First-principles data

Crystal & Symmetry & Case & Theory & Volume [Å³/atom] \\
\hline
Pd2Pt6Si & Immm & -1.5% uniaxial strain along [010] & r2SCAN & 15 \\